Within harmonic transition-state theory on optB88-vdW//rev-vdW-DF2, N₂H₄* → 2 NH₂* on Cl-precovered Mo(110) (8.9 Cl/nm²) (slab cell with a surface area of 1.12 nm²) (remark: the same calculation in rev-vdW-DF2 missed its lab check on clean surfaces' barriers; the layer rearranges into a higher form than its reference, and a lower one may exist; any barrier to entering the layer is left out) is found to have a base-10 logarithm of the reaction probability per incident gas molecule at 300 °C, if not blocked by the layer of -6.6.